Calculated properties

p(2×1)-O/W(110) (0.5 ML, threefold hollow), surface W atom (bonded to O and 10 W, and to O of the adsorbate; 1.2 Å below the adsorbate-free surface's top heavy atom; one of 2 alike) beside reacted HCOOH (split into CH2O (on W) and O (on W)), adsorbed at a surface density of 0.88 × 10¹⁴ per cm² by PBEsol ΔSCF on r²SCAN+rVV10 geometries (remark: its lab check passed, but had no case like this; other products may be lower) -> W 4f7/2 BE (vs. E<sub>F</sub>, one-point calibration to experiment) 31.66 eV, E<sub>B</sub>(W 4f7/2) − E<sub>B</sub>(substrate W 4f7/2) 0.27 eV